Q: What does B2GP-PLYP-D3(BJ)//ωB97X-D3(BJ) give for the gas-phase dissociative ionization e⁻ + (SiMe2OMe)2O → CH3OSi(CH3)2OSi(CH3)2OCH2 + H⁺ + 2 e⁻ (parent molecule: 1,3-dimethoxytetramethyldisiloxane) (remark: not checked against measurements)?
A: The thermochemical threshold energy at 0 K is 17.56 eV.